First-principles data

monoclinic Ba1 Ir1 O2 Pt1 S4 in No. 5 was studied in SCAN (remark: doubtful: it includes the strain energy of another functional's geometry), where its energy of mixing ΔE_mix (reference states: BaIrPtO6 and BaIrPtS6, both in space group P312) equals -3.827 meV/atom.

Within LDA, monoclinic Ba1 Ir1 O4 Pt1 S2 in No. 5 (remark: doubtful: it includes the strain energy of another functional's geometry) is found to have an energy of mixing ΔE_mix (reference states: BaIrPtO6 and BaIrPtS6, both in space group P312) of 33.76 meV/atom.